DFT results

r²SCAN run on Lu₃Rh₉Sn₃Si₂ (P6̄2m) finished: distance between the nearest rhodium and silicon atoms = 2.38 Å, distance between the nearest rhodium and tin atoms = 2.69 Å, distance between the nearest lutetium and rhodium atoms = 2.85 Å
r2SCAN+U run on Sr₂TiNbO₆ (C2/m) finished: distance between the nearest titanium and oxygen atoms = 1.98 Å, distance between the nearest niobium and oxygen atoms = 2.00 Å, distance between the nearest strontium and oxygen atoms = 2.62 Å
r²SCAN run on BaCuScSe3 (Cmcm) finished: distance between the nearest copper and selenium atoms = 2.42 Å, distance between the nearest scandium and selenium atoms = 2.72 Å, distance between the nearest barium and selenium atoms = 3.25 Å
r²SCAN run on Ti₃CO (C2/c) finished: distance between the nearest titanium and carbon atoms = 2.07 Å, distance between the nearest titanium and oxygen atoms = 2.07 Å
r²SCAN run on LaNi4Zn (P-6m2) finished: d_NN(Ni–Ni) = 2.43 Å, distance between the nearest nickel and zinc atoms = 2.46 Å, distance between the nearest lanthanum and nickel atoms = 2.93 Å
r²SCAN run on CsRhH₄ (C2/c) finished: distance between the nearest rhodium and hydrogen atoms = 1.56 Å, distance between the nearest cesium and hydrogen atoms = 2.86 Å
r²SCAN run on Ra₂CdOsO₆ (Fm3̄m) finished: distance between the nearest osmium and oxygen atoms = 1.93 Å, distance between the nearest cadmium and oxygen atoms = 2.28 Å, distance between the nearest radium and oxygen atoms = 2.98 Å
r²SCAN run on HfMo₂Be₉ (R3̄m) finished: d_NN(Be–Be) = 2.19 Å, distance between the nearest molybdenum and beryllium atoms = 2.55 Å, distance between the nearest hafnium and beryllium atoms = 2.58 Å
r²SCAN run on K₃Y(BO₃)₂ (P3̄m1) finished: distance between the nearest boron and oxygen atoms = 1.38 Å, distance between the nearest yttrium and oxygen atoms = 2.27 Å, distance between the nearest potassium and oxygen atoms = 2.72 Å
r2SCAN+rVV10 run on Dy₂GeBr₂ (P3̄m1) finished: distance between the nearest dysprosium and germanium atoms = 2.85 Å, distance between the nearest dysprosium and bromine atoms = 2.94 Å
r²SCAN run on RbKTeO₃ (P3̄) finished: distance between the nearest tellurium and oxygen atoms = 1.86 Å, distance between the nearest potassium and oxygen atoms = 2.70 Å, distance between the nearest rubidium and oxygen atoms = 2.97 Å
r²SCAN run on Sc₂HfPt₃Ge₃ (Amm2) finished: distance between the nearest platinum and germanium atoms = 2.51 Å, distance between the nearest hafnium and germanium atoms = 2.80 Å, distance between the nearest scandium and germanium atoms = 2.81 Å
r²SCAN run on BaAg₄In₆ (P6̄m2) finished: distance between the nearest silver and indium atoms = 2.83 Å, distance between the nearest barium and indium atoms = 3.65 Å
r²SCAN run on Rh₄IrAl₅ (P4/mmm) finished: distance between the nearest rhodium and aluminum atoms = 2.58 Å, distance between the nearest iridium and aluminum atoms = 2.59 Å
r²SCAN run on CaSnO₃ (C2/c) finished: distance between the nearest tin and oxygen atoms = 2.04 Å, distance between the nearest calcium and oxygen atoms = 2.32 Å
r²SCAN run on Cs₃Mg₂CdF₉ (P3̄m1) finished: distance between the nearest magnesium and fluorine atoms = 2.04 Å, distance between the nearest cadmium and fluorine atoms = 2.28 Å, distance between the nearest cesium and fluorine atoms = 3.00 Å
r²SCAN run on Ta₈B₁₁ (Imm2) finished: d_NN(B–B) = 1.77 Å, distance between the nearest tantalum and boron atoms = 2.36 Å
r²SCAN run on BaCuO₂Cl (Cmcm) finished: distance between the nearest copper and oxygen atoms = 1.82 Å, distance between the nearest barium and oxygen atoms = 2.73 Å, distance between the nearest barium and chlorine atoms = 3.18 Å
r2SCAN+rVV10 run on Sc2HfSb3 (I4/mmm) finished: distance between the nearest hafnium and antimony atoms = 2.89 Å, distance between the nearest scandium and antimony atoms = 2.91 Å
r2SCAN+rVV10 run on Rb₃Ca₂PaSe₆ (C2/m) finished: distance between the nearest protactinium and selenium atoms = 2.80 Å, distance between the nearest calcium and selenium atoms = 2.97 Å, distance between the nearest rubidium and selenium atoms = 3.38 Å
r2SCAN+rVV10 run on BaPb2(BO3)2 (P-3) finished: distance between the nearest boron and oxygen atoms = 1.38 Å, distance between the nearest lead and oxygen atoms = 2.19 Å, distance between the nearest barium and oxygen atoms = 2.69 Å
r²SCAN run on Ca₂AgZn₅ (Cmcm) finished: d_NN(Zn–Zn) = 2.51 Å, distance between the nearest silver and zinc atoms = 2.61 Å, distance between the nearest calcium and zinc atoms = 3.10 Å
r²SCAN run on Y₂Pt₃CuAl₄ (P4̄m2) finished: distance between the nearest platinum and aluminum atoms = 2.45 Å, distance between the nearest copper and aluminum atoms = 2.46 Å, distance between the nearest yttrium and platinum atoms = 3.19 Å
r²SCAN run on CaAg₃Sb₂ (Immm) finished: d_NN(Ag–Ag) = 2.71 Å, distance between the nearest silver and antimony atoms = 2.76 Å, distance between the nearest calcium and silver atoms = 3.14 Å